DFT results

## As1 F4 Fe2 Y1 [C2/m]
r2SCAN+U results
ΔH_f: -2.53 eV atom⁻¹

## Cd1 Cu4 Er1 [F-43m]
DFT-PBE results
ΔH_f: -0.26 eV atom⁻¹

## Be1 Cl5 W1 [C2/m]
r2SCAN+U+rVV10 results
ΔH_f: -1.29 eV atom⁻¹

## lithium tetraselenophosphate [Pmn21]
DFT-PBE results
ΔH_f: -0.78 eV atom⁻¹

## Ga2 Sr1 Te4 [Cccm]
DFT-r2SCAN results
ΔH_f: -0.89 eV atom⁻¹

## Hf4 Lu1 O3 [R-3m]
DFT-HSE06 results
ΔH_f: -1.96 eV atom⁻¹

## Cu4 Mg1 Si1 [F-43m]
DFT-r2SCAN results
ΔH_f: -0.01 eV atom⁻¹

## Nd1 Sb5 Sn3 [P3m1]
DFT-PBEsol results
ΔH_f: -0.24 eV atom⁻¹

## thorium selenite [C2/c]
r2SCAN+rVV10 results
ΔH_f: -1.98 eV atom⁻¹

## RaSr2Bi2 [Pnma]
r2SCAN+rVV10 results
ΔH_f: -1.07 eV atom⁻¹

## Al2 Li1 Mg1 Ni1 Y1 [Cmcm]
DFT-PBE results
ΔH_f: -0.41 eV atom⁻¹

## Au2 Gd3 In1 [P-3m1]
DFT-r2SCAN results
ΔH_f: -0.74 eV atom⁻¹